DFT results

r2SCAN+rVV10 predicts that the reaction O-H* + WF6 → O-WF5* + HF on methylated amorphous SiO2 with 2.8 × 10¹⁴ Si-CH3/cm² and 1.4 × 10¹⁴ OH/cm² (SiOCH model) (lateral cell area: 1.45 nm²) (remark: this method missed its lab check on barriers; one patch of a glass that a learned potential made; the slab may have a lower form) has a surface reaction barrier starting from the adsorbed state of 0.83 eV and an energy of the transition state with respect to the separated reactants of 0.31 eV.
rev-vdW-DF2//r2SCAN+rVV10 predicts that the reaction BCl3(g) → BCl2* + Cl* (dissociative adsorption) at two bonded surface atoms (bare Si and bare Si) on Si(110) surface with all other surface sites capped by H (1.25 nm² slab cell) (remark: r2SCAN+rVV10 missed its lab check on barriers; a barrierless path may exist) has a barrier height referenced to the adsorbed state of 0.03 eV, an ETS − E(separated reactants) of -0.32 eV, a barrier for the reverse reaction of 1.79 eV and an overall activation energy, largest rise from any state to a later one of 0.03 eV.